compound  space group  system  functional  remark  result
BiHAt2  P6_3/mmc  -  HSE06+D3(BJ)  -  computed smallest direct gap 1.421 eV
Ni2PtCo  F222  -  EAM (force field)  -  volume 11.6 Å³/atom
Zn3Cd2SSe4  R3m  -  LDA  doubtful: it includes the strain energy of another functional's geometry  formation energy -0.61 eV/atom
ZrCaSe2  P6_3/mmc  -  SevenNet-l3i5 (machine-learned potential)  -  shear modulus (Hill average) 40.64 GPa; Young's modulus (Hill average) 103.3 GPa; elastic constant C11 111.2 GPa; elastic constant C12 51.21 GPa; elastic constant C13 50.15 GPa; elastic constant C33 156.7 GPa
chalcopyrite CdSiP2  -  ε_[110] = +2.4%, uniaxial  PBEsol  without LO-TO splitting  highest zone-center phonon frequency 473 cm-1
magnesite (MgCO3)  R-3c  under an applied pressure of 15 GPa  HSE06  -  computed band gap 7.21 eV
InPS4  I-4  -  PBEsol+D3(BJ)  doubtful: it includes the strain energy of another functional's geometry  formation energy -0.47 eV/atom
BaSrAuP  F-43m  -  LMBJ  -  mean electron effective mass 0.20 m_e
NaBi2TaO6  R3  -3% biaxial strain in the (10-10) plane  mBEEF  -  computed smallest direct gap 3.456 eV
Cu2PSe4  I-42m  -  r2SCAN+rVV10+SOC  -  formation energy -0.17 eV/atom
Cu2CdSiSe4  Pmn21  -  BLYP  -  computed smallest direct gap 0.428 eV
SnTiLi4N4  C2/m  -  PBEsol+U  doubtful  mean electron effective mass 1.05 m_e
Au2PSe4  I-42m  in the unit cell of Cu2PSe4  LDA  -  density of states within about 0.2 eV of the Fermi level 0.668 states/eV per atom
Ti2AlC  R-3m  -  PET-OMat-S (machine-learned potential)  -  formation energy -0.71 eV/atom
Ti3VC2As2  P3m1  -  HSE06  -  density of states within about 0.2 eV of the Fermi level 0.391 states/eV per atom
CdZn3Sr2O6  C2  -  r2SCAN  -  volume 13.0 Å³/atom
V4NbZr  F-43m  -  r2SCAN  -  density of states within about 0.2 eV of the Fermi level 1.815 states/eV per atom
VLiTe2  P6_3/mmc  -1% (0001) biaxial strain  r2SCAN  -  volume 21.4 Å³/atom
Cd2SnSiBi4  I-42m  -  HSE06  -  density of states within about 0.2 eV of the Fermi level 0.142 states/eV per atom
InCu5  P-62m  -  LDA  -  density of states within about 0.2 eV of the Fermi level 0.285 states/eV per atom
ZnSn2PbSe4  Cm  -  r2SCAN  -  mean electron effective mass 0.28 m_e
Zn2HgCd5Te8  P3m1  -  AM05  doubtful: it includes the strain energy of another functional's geometry  formation energy -0.36 eV/atom
NbZr3C4  Cmmm  -  optB88-vdW  -  volume 12.6 Å³/atom
Sn3Zn4GeN8  P1  under an applied pressure of 15 GPa  PET-OMat-S+D3(BJ) (machine-learned potential)  -  volume 12.0 Å³/atom